First-principles data

Q: What does HSE06 give for a defect pair of a Ta substitutional on Hf and a La substitutional on Hf in ferroelectric orthorhombic hafnia (charge +1, spin 1/2, about C1 symmetry, nucleus: La with 8 O at 2.29 to 2.91 Å, part of the defect, 2.31 Å from the atom with the most spin) (remark: a lower, rearranged state exists; the electron may be partly the host's own)?
A: The net spin on the atom (in its Voronoi cell) is 0.031 electrons, the net s spin on the atom (in its PAW sphere) is 0.004 electrons, the net p spin on the atom (in its PAW sphere) is 0.018 electrons, the net d spin on the atom (in its PAW sphere) is 0.007 electrons and the net f spin on the atom (in its PAW sphere) is 0.004 electrons.